DFT results

compound & case & theory & remark & energy relative to 0.75 rutile TiO2 + 0.125 corundum Al2O3 [meV per formula unit] \\
\hline
rutile TiO$_{2}$ supercell (8 formula units) containing 1 oxygen vacancy and 2 Al substituting for Ti & one quasi-random cell, stress-free & r²SCAN+rVV10 & not checked against measurements & 242.9 \\